Crystal	Case	Theory	Remark	⁶⁷Zn quadrupolar coupling constant C_Q [MHz]	EFG asymmetry parameter η
amorphous Ga-Zn-O with Ga:Zn = 1:5	Zn atom (with a share of the trapped electrons; neighbours O at 1.96, 1.99 and 2.07 Å; nearest metal Zn at 2.43 Å; 3.03 Å from the defect) at interstitial H (charge -1; as a hydroxyl; nearest metals Zn at 2.2 Å, Zn at 2.4 Å, Zn at 2.4 Å, Zn at 2.4 Å and Zn at 2.8 Å)	HSE06 on r2SCAN geometries	such values missed their lab check; a learned potential made the glass; it may ionize in a larger cell; metals trap two of the electrons, and in HSE06 such forms are almost never as stable as charge +1; includes a lasting rearrangement of the glass	-10.6	0.76